Computed values

We ran DFT-r2SCAN on YAgSe2 (space group R3m) and found that its total magnetic moment per atom is 0.0 μB per atom.
We ran DFT-HSE06 on the copper beryllium gallium telluride CuBe₂GaTe₄ (space group I4̄2m) and found that its total magnetic moment per atom is 0.0 μB per atom.
When Cs2SiF6 (space group Fm-3m) is calculated with DFT-r2SCAN, the total magnetic moment per atom is 0.0 μB per atom.
When FeBi2 (space group I4/mcm) is calculated with DFT-r2SCAN, the total magnetic moment per atom is 0.0 μB per atom.
When the rubidium copper tantalum selenide RbCu₂TaSe₄ (space group Ama2) is calculated with r2SCAN+rVV10, the total magnetic moment per atom is 0.0 μB per atom.
When the tantalum nickel silicide Ta₄NiSi (space group P4/mcc) is calculated with DFT-r2SCAN, the total magnetic moment per atom is 0.0 μB per atom.
When the calcium platinum silicide CaPtSi (space group P2₁/c) is calculated with DFT-r2SCAN, the total magnetic moment per atom is 0.0 μB per atom.
When the yttrium silver sulfide YAgS₂ (space group P3m1) is calculated with DFT-r2SCAN, the total magnetic moment per atom is 0.0 μB per atom.
When WRh3 (space group P63/mmc) is calculated with DFT-r2SCAN, the total magnetic moment per atom is 0.0 μB per atom.